Calculated properties

## IrSnGe (C2/m)
r2SCAN meta-GGA results
average volume per atom: 18.8 Å^3/atom

## ZnH(OH) (P3m1), (11-21) surface
r2SCAN meta-GGA results
surface energy: 0.32 J/m^2